Simulation summary

HSE06 predicts that nickel on the yttrium site (Ni_Y) in cubic yttrium oxide (Ia3̄) (charge 0, spin 1/2, on the Y site with 6 O at a mean 2.28 Å, about Ci symmetry, nucleus: Ni with 4 O at 2.00 Å, part of the defect and with the most spin) (remark: transition-metal guests' couplings missed their lab check; much of the isotropic part may be the PAW potential's error; the orbital term is left out, and may be large) has a nickel-61 hyperfine coupling tensor eigenvalue closest to zero of 54.0 MHz, a ⁶¹Ni principal hyperfine coupling constant of intermediate magnitude of 76.0 MHz, a ⁶¹Ni A-tensor principal value of greatest magnitude of -109 MHz and a core-electron contribution to the isotropic hyperfine constant A_iso of nickel-61 of 113 MHz. r2SCAN on HSE06 geometries gives Os on Zr's site in monoclinic ZrO2 (P21/c) (charge +1, spin 3/2, about C1 symmetry, nucleus: Zr with 7 O at 2.04 to 2.25 Å, 3.22 Å from the atom with the most spin) (remark: hardly checked against measurements for such a metal; the isotropic part lacks core polarization; in a test radical the isotropic part was over 25% off the all-electron value) a ⁹¹Zr anisotropic hyperfine coupling constant b (A∥ = a + 2b) of -0.82 MHz. ωB97M-V//ωB97X-D3(BJ) gives gaseous Cr(CO)3(NMe3) (name: tricarbonyl(trimethylamine)chromium) (remark: not checked against measurements) an AEA of 0.34 eV. HSE06 predicts that interstitial H near the HfSiO₄/Si(001) interface (0.1 Å into the Si from interface 2, the lower (001) face of Si against HfSiO4, bonded to 1 O at charge +1, bonded to 1 Si at charge -1) (remark: one site in one model; its rebonding leaves an atom further out short of a bond; this method missed its lab check) has a Fermi contact coupling of 29Si at the atom carrying the most spin, charge state 0 of -222.7 MHz. PBEsol on r2SCAN geometries predicts that vacancy-assisted titanium migration in tantalum diboride (P6/mmm) (Ta-site substitutional–vacancy pair, vacancy also on the Ta site) (remark: the same calculation in r2SCAN missed its lab check) has an activation energy of diffusion at a fixed vacancy concentration of 6.55 eV. PBEsol on r2SCAN geometries gives an interstitial niobium atom (Nbᵢ) in tungsten disilicide (I4/mmm) (remark: not checked against measurements; may not be converged with the cell's size; it pushes an atom of W off its site) a solution energy of Nb relative to bulk Nb of 7.72 eV. rev-vdW-DF2 predicts that the reaction Al(EtCp)I2* → AlI2* + (EtCp)* on Al-terminated Ni2Al3(10-11) (remark: this method puts whole depositions too far uphill; an adsorbate's ring lies on the surface, and has nearly left its metal) has a reaction energy relative to isolated adsorbed species, without coadsorbate interactions of -0.23 eV. LAK on r2SCAN geometries predicts that an O atom (bonded to 1 In, 2 Ga and 1 Zn at 1.88 to 2.27 Å) in amorphous In-Ga-Zn oxide (In:Ga:Zn = 2:1:2) (defect-free, quenched sample 7) (remark: such values missed their lab check; a learned potential made the glass; the sign means little, as η is near 1) has a ¹⁷O C_Q of -1.81 MHz. PW6B95-D3(BJ)//ωB97X-D3(BJ) predicts that the gas-phase oxidative addition CuCp + HCl → CuHCpCl (remark: the same calculation in ωB97M-V missed its lab check on transition metals' reaction enthalpies; a species has a lower, rearranged form; the path may end in a higher isomer of the product; a species is a high-lying triplet, not what would really form) has a ΔH of reaction at 298 K of 83.9 kJ mol⁻¹. HSE06 predicts that the sulfur–vacancy complex (S_O–V_Si) in quartz (silica) (P3₂21) (lowest-energy configuration for each charge state) (remark: not checked against measurements) has a trap level E_t − E_v (0/2−) of 5.36 eV. r²SCAN predicts that sodium interstitial in amorphous W₅₀Si₂₀N₃₀ (inserted into the largest voids, then relaxed, average over sites) (remark: a learned potential made the glass) has a Bader charge of Na at the saddle point of the lowest-barrier hop of 0.78 e, a V_B(Na) at the TS of the lowest-E_a hop of 6.9 Å^3, a Na magnetic moment at the saddle point of the easiest hop of 0 Bohr magnetons and a distance from Na to its nearest atom at the easiest hop's saddle of 2.21 angstrom. optB88-vdW//rev-vdW-DF2 gives the dissociation of adsorbed Ir(CH₂CHCH₂) into adsorbed Ir(CH₂CHCH) and H on Ir(100) (remark: the same calculation in rev-vdW-DF2 missed its lab check) a forward barrier E_a,fwd, referenced to the adsorbed reactant of 0.39 eV. PBEsol ΔSCF on r2SCAN+rVV10 geometries predicts that a surface Cu atom (bonded to 9 Cu, and to C of the adsorbate; 0.1 Å above the adsorbate-free surface's top heavy atom; one of 2 alike) beside intact adsorbed C2H2 on adsorbate-free Cu(111) (surface concentration Γ = 1.14 nm⁻²) has a Cu 2p3/2 binding energy (referenced to the Fermi level, calibrated to one measured line) of 932.78 eV and a Cu 2p3/2 chemical shift referenced to the substrate's own Cu 2p3/2 line of -0.03 eV. rev-vdW-DF2 with HSE06 band edges predicts that Te on S's site in galena (PbS) (Fm-3m) (with the pure elements as reservoirs) (remark: not checked against measurements) has an energy of defect formation with the Fermi level at the gap centre of 0.83 eV and a q minimizing the formation energy E_f(q) at E_F = E_g/2 above the VBM of 0.00 e. r²SCAN predicts that an O atom (bonded to 2 Ga and 1 Zn; 2.53 Å from the defect) at interstitial H (charge +1; as a hydroxyl; nearest metals Ga at 2.3 Å, Zn at 2.3 Å, Ga at 2.6 Å, Ga at 2.7 Å and Ga at 2.8 Å) in amorphous Ga-Zn oxide (Ga:Zn = 5:1) (remark: not checked against measurements; a learned potential made the glass; includes a lasting rearrangement of the glass; without the cell's charged background, about 0.2 eV higher per unit of positive charge; with the core hole its sign may differ) has an initial-state O 1s core-level binding energy shift relative to the O average in the defect-free film of -0.10 eV and an O 1s binding energy shift without final-state effects, relative to the same atom in the absence of the defect of 0.06 eV. r²SCAN predicts that B-site-doped BP (F-43m) with 6.7×10²⁰ C atoms per cm³ (1.56% of that sublattice) (neutral dopants on a regular lattice, r2SCAN cell of the dopant-free crystal, SOC off) (remark: not checked against measurements; the Fermi level is uncertain) has a height of the Fermi level above the conduction band bottom of 0.151 eV. HSE06 predicts that the zirconium–zirconium complex (Zr_Al–Zr_Al) in aluminum nitride (charge +1, spin 1/2, about Cs symmetry, nucleus: Al with 4 N at 1.85 to 1.90 Å, 3.25 Å from the atom with the most spin) (remark: the isotropic part lacks core polarization) has a ²⁷Al isotropic hyperfine coupling constant of 10.2 MHz and a ²⁷Al anisotropic hyperfine constant b (A∥ = a + 2b) of 0.88 MHz. rev-vdW-DF2//r2SCAN+rVV10 gives the reaction O(surface) + 1/2 S2(g) → S(surface) + 1/2 O2(g) on initially bare α-MoO3(010), after replacing 5.4 O per nm² by S (1.29 nm² slab cell) (remark: not checked against measurements; the slab may be too thin) a mean reaction energy between zero coverage and this coverage of 1.51 eV. r2SCAN+rVV10 gives SiMe3(NMe2) adsorbed on bare zinc-blende ZnS(110) (molecularly adsorbed at 0.82 per nm²) a deformation energy of the surface of 0.47 eV, a ΔE_def of the adsorbate of 0.22 eV, an interaction energy of the deformed adsorbate and surface of -1.80 eV and a ΔE_c,nl on adsorption (nonlocal dispersion term) of -0.46 eV. DD-PBE0 on HSE06 geometries predicts that the nitrogen–sulfur complex (N_As–S_As) in gallium arsenide (charge 0, spin 1/2, about Cs symmetry, nucleus: Ga with 1 S at 2.42 Å and 3 As at 2.44 to 2.45 Å, 4.46 Å from the atom with the most spin) (remark: this charge is never the stable one; probably depends on the cell's size) has a Voronoi spin population of the atom of 0.027 electrons. harmonic transition-state theory on rev-vdW-DF2 predicts that the reaction Si₃H₈* → SiH₃SiHSiH₃* + H* on Ru/Si-terminated CsCl-type RuSi(110) with 6.2 CO per nm² preadsorbed (slab cell with a surface area of 0.97 nm²) (remark: this method missed its lab check on clean surfaces' barriers; the barrier may be too high, as the path starts above the reactants' lowest state) has a log10 γ (reaction probability per gas-phase collision with the surface, no blocking by the layer, 300 °C) of -1.9. r²SCAN gives cobalt on the silicon site (Co_Si) in silicon carbodiimide nitride (Aea2) (remark: this charge state isn't settled) a Bader charge on Co for defect charge state q = +2 of 1.40 e and a Bader charge on Co for defect charge state q = +1 of 1.40 e. rev-vdW-DF2 gives SiH3(NMe2) adsorbed on bare Ru(10-10) (coverage 1.09 per nm², reacted: split into SiC2H6N (on Ru) and 3 × H (on Ru), 3 Si-H bonds opened) a shortest adsorbate–surface Si–Ru distance of 2.45 angstrom. r2SCAN+rVV10 predicts that Al₀.₇₅Sc₀.₂₅N:Zr with compensating cation vacancies, layered hexagonal with the layers fixed flat, cation-site fractions 6.25% Zr and 2.08% vacant (epitaxially strained to the (0001) plane of the wurtzite phase at +2% biaxial strain, single Al₃₂Sc₁₂Zr₃N₄₈ SQS) has a cell volume normalized per cation site of 21.32 Å^3, a lattice constant ratio (c/a) of 1.320 and a mean of the two in-plane normal stresses (positive in tension) of -10.6 GPa. PBE0-D3(BJ)/SMD//B3LYP-D4 gives the aqueous cleavage of the Si-N bond of Si(CH3)2(NH2)-NHSiH3 (a cluster model of SiCN) by HF2⁻ with NH4⁺ (3 further explicit waters, etchant at 1 mol/L, its parts already together, associative path) (remark: this method missed its lab check) a Gibbs free energy of the reactant complex relative to the separated reactants at 25 °C of -0.1 kJ mol⁻¹, a free energy of the Si–F bond-forming transition state TS1 relative to the isolated reactants at 25 °C of 29.4 kJ mol⁻¹, a relative free energy ΔG of the adduct IM1 at 25 °C (separated reactants taken as zero) of -12.9 kJ mol⁻¹, a ΔG(separated reactants → adduct Int2) at 25 °C of 16.8 kJ mol⁻¹, a free energy of the third transition state (Si-N bond breaking) with respect to the isolated reactants at 25 °C of 20.0 kJ mol⁻¹ and a relative Gibbs energy of the post-reaction complex (25 °C, separated reactants as zero) of -14.3 kJ mol⁻¹. r2SCAN+rVV10//rev-vdW-DF2 gives the reaction MoO2(acac)2(g) + 2 Si2H6(g) → Mo(s) + 2 CH3C(O)CHCCH2(g) + 4 SiO(g) + 7 H2(g) (acac: acetylacetonate) (remark: this method missed its lab check, putting depositions too far uphill) an electronic reaction energy ΔE_r of 11.22 eV, a thermodynamic driving force as ΔG of reaction at 200 °C, each gas at 1 bar of 3.78 eV, a thermodynamic driving force as ΔG of reaction at 300 °C, each gas at 1 bar of 2.40 eV and a thermodynamic driving force as ΔG of reaction at 400 °C, each gas at 1 bar of 1.03 eV. transition-state theory on RPBE with r2SCAN+rVV10's prefactor gives a single Hf adatom on W(100) (remark: the same calculation in r2SCAN+rVV10 missed its lab check on barriers; the prefactor is assumed, and may be tenfold off) an adatom-surface atom exchange rate per path at 25 °C of 3.1e-20 s⁻¹, an adatom-surface atom exchange rate per path at 100 °C of 7.9e-14 s⁻¹, an adatom-surface atom exchange rate per path at 250 °C of 1.6e-06 s⁻¹ and an adatom-surface atom exchange rate per path at 400 °C of 0.017 s⁻¹. LAK on r2SCAN geometries gives an O atom (bonded to 3 In and 1 Zn; 3.52 Å from the defect) at interstitial H (charge -1; as a hydroxyl; nearest metals In at 2.4 Å, In at 2.5 Å, In at 2.7 Å, In at 2.9 Å and Ga at 3.2 Å) in amorphous In-Ga-Zn oxide (In:Ga:Zn = 10:1:1) (remark: such values missed their lab check; a learned potential made the glass; it may ionize in a larger cell; metals trap two of the electrons, and in HSE06 such forms are almost never as stable as charge +1; includes a lasting rearrangement of the glass) a ¹⁷O C_Q of -3.16 MHz. binary-encounter-Bethe (BEB) theory on G0W0 levels//ωB97X-D3(BJ) gives gaseous SeMeCl (name: chloro(methyl)selenium) (remark: this method missed its lab check) a peak electron-impact total ionization cross section (TICS) of 11.2 Å². r²SCAN gives diffusion of the pair of substitutional W and a vacancy on Ta sites along the (11-21) twin boundary in WC-type TaN (remark: not checked against measurements; not relaxed in its magnetic state) a lowest activation energy for migration along the boundary minus that in the bulk of -1.71 eV and a migration barrier in the easiest direction minus the bulk's, plus the segregation energy of -2.81 eV. r2SCAN+rVV10 gives an individual Nb atom on the (100) surface of Rh (remark: the program warned about an electronic state) a nearest-neighbour distance to Rh at the saddle point for the most facile hop of 2.20 angstrom, an elevation above the unadsorbed surface's outermost atom at the activated state of the easiest hop of 1.69 angstrom, a Bader charge at the saddle point of the lowest-barrier hop of 1.05 e and an absolute Hirshfeld spin moment of the adatom at the saddle point of the easiest hop of 0.00 Bohr magnetons. r2SCAN+rVV10 predicts that monoclinic (P21/c) ZrO2 with Al on 12.5% of the cation sites and compensating vacancies on 3.12% of the O sites (clamped to the polar phase's (111) plane at +2% biaxial strain, in its own lowest orientation, one quasi-random Zr28Al4O62 cell) has an average Bader charge of Al of 2.59 e, an average Bader charge of Zr of 2.67 e and an average Bader charge of O of -1.37 e.